BL BiTeI
functional: r2SCAN+rVV10
remark: this method failed a lab check: normal stiffness
normal interface stiffness (Knn): 34.3 GPa/nm

BL AgBiP2S6
functional: r2SCAN+rVV10
normal interface stiffness (Knn): 58.8 GPa/nm
interlayer sliding stiffness: 17.5 GPa/nm
gap between the layers' outermost nuclei: 1.679 angstrom

1T-Nb2CS2 bilayer
functional: r2SCAN+rVV10
normal interface stiffness (Knn): 80.3 GPa/nm
interlayer sliding stiffness: 20.3 GPa/nm
gap between the layers' outermost nuclei: 3.027 angstrom

bilayer GaTe
functional: r2SCAN+rVV10
normal interface stiffness (Knn): 29.1 GPa/nm
interlayer sliding stiffness: 15.5 GPa/nm
gap between the layers' outermost nuclei: 2.245 angstrom

BL Al2Si2O5(OH)4
functional: r2SCAN+rVV10
remark: this method failed a lab check: normal stiffness
normal interface stiffness (Knn): 94.7 GPa/nm

BL HfNBr
functional: r2SCAN+rVV10
remark: this method failed a lab check: normal stiffness
normal interface stiffness (Knn): 52.1 GPa/nm

bilayer TaMn2Te3
functional: r2SCAN+rVV10
normal interface stiffness (Knn): 53.6 GPa/nm
interlayer sliding stiffness: 16.7 GPa/nm
gap between the layers' outermost nuclei: 2.784 angstrom

BL YGaI
functional: r2SCAN+rVV10
remark: this method failed a lab check: normal stiffness
normal interface stiffness (Knn): 35.4 GPa/nm

bilayer ThTe3
functional: r2SCAN+rVV10
normal interface stiffness (Knn): 38.6 GPa/nm
interlayer sliding stiffness: 11.9 GPa/nm
gap between the layers' outermost nuclei: 3.286 angstrom

bilayer Mg2Ga2Se5
functional: r2SCAN+rVV10
normal interface stiffness (Knn): 38.4 GPa/nm
interlayer sliding stiffness: 10.4 GPa/nm
gap between the layers' outermost nuclei: 3.272 angstrom

two-layer In2Te5 (bulk space group 15)
functional: r2SCAN+rVV10
normal interface stiffness (Knn): 39.2 GPa/nm
interlayer sliding stiffness: 11.1 GPa/nm
gap between the layers' outermost nuclei: 2.646 angstrom

BL LaBr2
functional: r2SCAN+rVV10
remark: this method failed a lab check: normal stiffness
normal interface stiffness (Knn): 37.8 GPa/nm

BL Ti2AsTe2
functional: r2SCAN+rVV10
normal interface stiffness (Knn): 49.0 GPa/nm
interlayer sliding stiffness: 17.6 GPa/nm
gap between the layers' outermost nuclei: 3.352 angstrom

BL TiTe3
functional: r2SCAN+rVV10
normal interface stiffness (Knn): 57.2 GPa/nm
interlayer sliding stiffness: 13.2 GPa/nm
gap between the layers' outermost nuclei: 3.351 angstrom

BL PbO
functional: r2SCAN+rVV10
remark: this method failed a lab check: normal stiffness
normal interface stiffness (Knn): 44.7 GPa/nm

BL VS2Cl2
functional: r2SCAN+rVV10
normal interface stiffness (Knn): 46.4 GPa/nm
interlayer sliding stiffness: 10.3 GPa/nm
gap between the layers' outermost nuclei: 2.353 angstrom

BL MoZnTeO6
functional: r2SCAN+rVV10
remark: this method failed a lab check: normal stiffness
normal interface stiffness (Knn): 111.9 GPa/nm

BL CoPtTe4
functional: r2SCAN+rVV10
normal interface stiffness (Knn): 89.4 GPa/nm
interlayer sliding stiffness: 26.4 GPa/nm
gap between the layers' outermost nuclei: 2.751 angstrom

bilayer AuAgCl4
functional: r2SCAN+rVV10
remark: this method failed a lab check: normal stiffness
normal interface stiffness (Knn): 47.0 GPa/nm

bilayer CaB2N2H10
functional: r2SCAN+rVV10
remark: this method failed a lab check: normal stiffness
normal interface stiffness (Knn): 74.0 GPa/nm

BL Bi2S3
functional: r2SCAN+rVV10
normal interface stiffness (Knn): 39.4 GPa/nm
interlayer sliding stiffness: 16.4 GPa/nm
gap between the layers' outermost nuclei: 2.789 angstrom

bilayer Td-MoTe2
functional: r2SCAN+rVV10
normal interface stiffness (Knn): 44.2 GPa/nm
interlayer sliding stiffness: 15.6 GPa/nm
gap between the layers' outermost nuclei: 3.044 angstrom

BL AgTe
functional: r2SCAN+rVV10
normal interface stiffness (Knn): 50.5 GPa/nm
interlayer sliding stiffness: 20.4 GPa/nm
gap between the layers' outermost nuclei: 3.031 angstrom

BL MoO3
functional: r2SCAN+rVV10
remark: this method failed a lab check: normal stiffness
normal interface stiffness (Knn): 64.9 GPa/nm

BL Na2Hf(OH)6
functional: r2SCAN+rVV10
remark: this method failed a lab check: normal stiffness
normal interface stiffness (Knn): 150.4 GPa/nm

bilayer MgAl2Te4
functional: r2SCAN+rVV10
normal interface stiffness (Knn): 31.5 GPa/nm
interlayer sliding stiffness: 8.5 GPa/nm
gap between the layers' outermost nuclei: 3.576 angstrom

BL WAg2S4
functional: r2SCAN+rVV10
normal interface stiffness (Knn): 44.4 GPa/nm
interlayer sliding stiffness: 13.0 GPa/nm
gap between the layers' outermost nuclei: 2.541 angstrom

BL TaS2
functional: r2SCAN+rVV10
normal interface stiffness (Knn): 70.5 GPa/nm
interlayer sliding stiffness: 22.9 GPa/nm
gap between the layers' outermost nuclei: 2.986 angstrom

BL ScAgP2Se6
functional: r2SCAN+rVV10
normal interface stiffness (Knn): 42.2 GPa/nm
interlayer sliding stiffness: 15.8 GPa/nm
gap between the layers' outermost nuclei: 3.223 angstrom

BL TiSe2
functional: r2SCAN+rVV10
normal interface stiffness (Knn): 66.4 GPa/nm
interlayer sliding stiffness: 22.3 GPa/nm
gap between the layers' outermost nuclei: 3.057 angstrom

BL TaNiTe5
functional: r2SCAN+rVV10
normal interface stiffness (Knn): 58.1 GPa/nm
interlayer sliding stiffness: 11.7 GPa/nm
gap between the layers' outermost nuclei: 2.264 angstrom

BL Ni(OH)2
functional: r2SCAN+rVV10
remark: this method failed a lab check: normal stiffness
normal interface stiffness (Knn): 177.5 GPa/nm